[r2SCAN+U] CoCr3P4O16 (Pm): elastic constant C44 = 71.6 GPa, elastic constant C55 = 61.4 GPa, elastic constant C66 = 65.4 GPa, elastic constant C15 = -0.4 GPa, elastic constant C25 = 3.9 GPa, elastic constant C35 = 1.9 GPa
[r²SCAN] Sn4AlNi15 (P4/mmm): Ni 3d partial density of states at the Fermi level per eV per Ni atom = 0.62, Al 3p partial density of states at the Fermi level per eV per Al atom = 0.094, Sn 5s partial density of states at the Fermi level per eV per Sn atom = 0.041, Sn 5p partial density of states at the Fermi level per eV per Sn atom = 0.086